Computed values

crystal  case  theory  remark  result
breaking of the germanium-germanium bond in Ge(GeH3)2F-GeH3 (a molecular model of germanium) by the HF2⁻ ion in water  microsolvated by 3 extra waters, 1 mol/L etchant, associative route  r2SCAN-D4/SMD//B3LYP-D4  this method missed its lab check; in ωB97M-V/SMD it lies below a neighboring minimum, so is no barrier from that side  Gibbs energy of the second transition state relative to the separated reactants (Ge-F forms, Ge-Ge breaks and H transfer, 25 °C) 120.2 kJ/mol; ΔG(TS3, H transfer) vs. separated reactants at 25 °C 115.0 kJ/mol
aqueous cleavage of the Si-O bond of Si(CH3)-O at a corner of the cage Si4O6, whose other corners bear H (a cluster model of a low-k organosilicate) by HF  microsolvated by 3 extra waters, 1 mol/L etchant, associative route  ωB97M-V/C-PCM//B3LYP-D4  this method missed its lab check; in ωB97M-V/SMD it lies below a neighboring minimum, so is no barrier from that side  Gibbs free energy of TS2 (Si–O bond cleavage with 2 H transfers) relative to the separated reactants at 25 °C 60.1 kJ/mol
breaking of the Si-N bond by F⁻(aq) in silicon nitride modeled as the cluster Si(NHSiH3)(OH)2-NHSiH3  microsolvated by 3 extra waters, 1 mol/L etchant, associative route  ωB97M-V/SMD//B3LYP-D4  this method missed its lab check; in ωB97M-V/SMD it lies below a neighboring minimum, so is no barrier from that side  Gibbs free energy change from the isolated reactants to the second transition state (hydrogen transfer) at 25 °C 57.9 kJ/mol
aqueous cleavage of the B-N bond of B(OH)2-NHB(NH2)2 (a cluster model of boron nitride) by water (helped by H3PO4)  microsolvated by 3 extra waters, 1 mol/L etchant, associative route  r2SCAN-D4/SMD//B3LYP-D4  this method missed its lab check; in ωB97M-V/SMD it lies below a neighboring minimum, so is no barrier from that side  Gibbs free energy change from the isolated reactants to the second transition state (hydrogen transfer) at 25 °C 8.1 kJ/mol
the aqueous cleavage of the Si-Sn bond of SiH3-SnH3 (a cluster model of SiGeSn) by HF2⁻  3 further explicit waters, etchant at 1 mol/L, associative path  PBE0-D3(BJ)/SMD//B3LYP-D4  this method missed its lab check; no saddle was found, so a constrained structure stands in for it  free energy of the second transition state (Si–Sn bond breaking) relative to the isolated reactants at 25 °C 56.6 kJ/mol
breaking of the Si–O bond in the SiO2 model compound Si(OSiH3)F2-OSiH3 by HF combined with H3PO4 under aqueous conditions  with 3 extra water molecules treated explicitly, 1 mol L⁻¹ preassembled etchant, via an associative pathway  PBE0-D3(BJ)/SMD//B3LYP-D4  this method missed its lab check; in ωB97M-V/SMD it lies below a neighboring minimum, so is no barrier from that side  Gibbs free energy change from the isolated reactants to the second transition state (hydrogen transfer) at 25 °C 35.7 kJ/mol
aqueous-phase scission of the indium–oxygen bond in In(OH)F(H2O)-OIn(OH)2(H2O) (a molecular model for In2O3) by the HF2⁻ ion  explicit solvation by 3 further H2O, 1 mol dm⁻³ etchant, mechanism in which the metal first coordinates the new ligand  ωB97M-V/C-PCM//B3LYP-D4  this method missed its lab check; in ωB97M-V/SMD it lies below a neighboring minimum, so is no barrier from that side; includes the metal's uptake of water; the metal may hold too few waters; forms with a further bridge, which can be much lower, were left out  free energy of the second transition state (In–O bond breaking) relative to the isolated reactants at 25 °C -76.3 kJ/mol
breaking of the Si–N bond of Si(OH)2-NH by a water molecule with the aid of H3PO4 in aqueous medium (silicon nitride modeled as the ring cluster Si(OH)2NH(SiH2NH)2)  microsolvated by 3 extra waters, 1 mol/L etchant, associative route  PBE0-D3(BJ)/SMD//B3LYP-D4  this method missed its lab check; in ωB97M-V/SMD it lies below a neighboring minimum, so is no barrier from that side  Gibbs free energy change from the isolated reactants to the second transition state (hydrogen transfer) at 25 °C 13.4 kJ/mol
the aqueous cleavage of the Si-O bond of Si(OSiH3)(OH)2-OSiH3 (a cluster model of SiO2) by HF2⁻  3 further explicit waters, etchant at 1 mol/L, associative path  r2SCAN-D4/SMD//B3LYP-D4  this method missed its lab check; in ωB97M-V/SMD it lies below a neighboring minimum, so is no barrier from that side; the vibrations don't confirm a saddle  Gibbs free energy change from the isolated reactants to the second transition state (hydrogen transfer) at 25 °C 27.9 kJ/mol
the aqueous oxidation of the Si-H bond of Si(OSiH3)3-H (a cluster model of silicon's native oxide) by H2O2 with F⁻  3 further explicit waters, etchant at 1 mol/L, its parts already together, multistep oxidation  ωB97M-V/C-PCM//B3LYP-D4  this method missed its lab check; probably too high, as this functional overestimates saddles with a long O-O bond  Gibbs energy of the second transition state relative to the separated reactants (H-O forms, Si-H breaks, O-O breaks and 2 H transfers, 25 °C) 111.2 kJ/mol
aqueous cleavage of the Sb-O bond of Sb(OH)2-OSb(OH)2 (a cluster model of the native oxide of a III-V compound of Sb) by H3PO4  microsolvated by 3 extra waters, 1 mol/L etchant, associative route  ωB97M-V/SMD//B3LYP-D4  this method missed its lab check; no saddle was found, so a constrained structure stands in for it  free energy of the second transition state (Sb–O bond breaking) relative to the isolated reactants at 25 °C 13.3 kJ/mol
the aqueous cleavage of the Si-O bond of SiH(OSiH3)2-OSiH3 (a cluster model of hydrogen silsesquioxane) by HF  3 further explicit waters, etchant at 1 mol/L, associative path  ωB97M-V/SMD//B3LYP-D4  this method missed its lab check; in ωB97M-V/SMD it lies below a neighboring minimum, so is no barrier from that side  Gibbs free energy change from the isolated reactants to the second transition state (hydrogen transfer) at 25 °C 46.1 kJ/mol
H2SO4-assisted Si(NH2)3-N(SiH3)2 + H2O reaction (aqueous Si–N cleavage, silicon nitride cluster model)  with 3 extra water molecules treated explicitly, 1 mol L⁻¹ preassembled etchant, via an associative pathway  LC-ωPBE-D3(BJ)/SMD//B3LYP-D4  this method missed its lab check; in ωB97M-V/SMD it lies below a neighboring minimum, so is no barrier from that side  Gibbs free energy change from the isolated reactants to the second transition state (hydrogen transfer) at 25 °C -55.2 kJ/mol
the aqueous cleavage of the Si-N bond of Si(OH)3-N(SiH3)2 (a cluster model of silicon nitride) by water (helped by H2PO4⁻)  3 further explicit waters, etchant at 1 mol/L, associative path  PBE0-D3(BJ)/SMD//B3LYP-D4  this method missed its lab check; in ωB97M-V/SMD it lies below a neighboring minimum, so is no barrier from that side  free energy of the second transition state (Si–N bond breaking and hydrogen transfer) with respect to the isolated reactants at 25 °C 61.2 kJ/mol
aqueous cleavage of the Si-O bond of Si(OH)-O at a corner of the cage Si4O6, whose other corners bear H (a cluster model of SiO2) by water  +3 explicit H2O, pure H2O, associative  ωB97M-V/C-PCM//B3LYP-D4  this method missed its lab check; in ωB97M-V/SMD it lies below a neighboring minimum, so is no barrier from that side  Gibbs free energy change from the isolated reactants to the second transition state (hydrogen transfer) at 25 °C 47.3 kJ/mol
H2PO4⁻-assisted hydrolysis of the Si–N bond in Si(NH2)3-N(SiH3)2 (a silicon nitride cluster model) in aqueous solution  microsolvated by 3 extra waters, 1 mol/L etchant, associative route  ωB97M-V/SMD//B3LYP-D4  this method missed its lab check; in ωB97M-V/SMD it lies below a neighboring minimum, so is no barrier from that side  Gibbs free energy change from the isolated reactants to the second transition state (hydrogen transfer) at 25 °C 10.2 kJ/mol